Simulation summary

AuBi$_2$ (Fm$\bar{3}$m, no. 225), (111) surface, 16.4 Å film | PW91 | work function 4.09 eV
Ru6Ga5Al (Pmmm), neutral Ru vacancy (next to 8 Ga), 24-atom cell, from the pure elements | r2SCAN | ΔE$_f$ 0.53 eV
Bi2Sb2SeSTe4, neutral Te vacancy (V_{Te}) (site 2 of 4) in a sheet, 20-site supercell | PBE | out-of-plane distance between the outermost atoms 7.385 Å | mean radial shift ⟨Δr⟩ of the defect's first neighbours (negative if inward) -0.115 Å | maximum host-atom displacement 0.319 Å
β-tin(IV) nitride (P6$_3$/m, no. 176) | PBEsol | bulk modulus K 114 GPa; vs experiment: Sn3N4 (γ, spinel, Fd-3m): bulk modulus = 149 GPa (equation of state)
Mg4Ta2Se9 (P-3c1), neutral O interstitial, 30-atom cell, from the pure elements | WC (remark: doubtful: it includes the strain energy of another functional's geometry) | ΔE$_f$ -2.00 eV
SrSnP (P4/nmm, no. 129), (100) surface, 4.3 Å film | r2SCAN (remark: doubtful: it includes the strain energy of another functional's geometry) | surface energy 0.73 J m⁻²
Hf$_4$Se$_3$S$_5$ (Cm, no. 8) | HSE06@PBE | theoretical band gap 1.34 eV
InGaSe$_2$ (P$\bar{3}$m1, no. 164), 2D form, 2 layers | r2SCAN+D4 | VBM depth below vacuum 5.74 eV
η2-AlCu, (100) surface, 4.0 Å film | r2SCAN | work function 4.43 eV
GeSiO4 (P21) | PBE0@PBE | theoretical band gap 6.88 eV
In2Al2S3Se (Pm) | PBEsol | m$_h$* (harmonic average over directions) 0.511 m₀ | Hill-averaged shear modulus G$_H$ 21.68 GPa | Hill-averaged Young's modulus 53.05 GPa | highest Gamma-point phonon wavenumber of the calculated cell 421.2 1/cm | isotropic Poisson ratio (VRH) 0.223 | polycrystalline longitudinal sound velocity 3.764 km s⁻¹
Pd$_2$Co$_3$NiO$_6$ (C2/m, no. 12), (100) surface, 14.2 Å film | PBE | surface energy 1.00 J m⁻²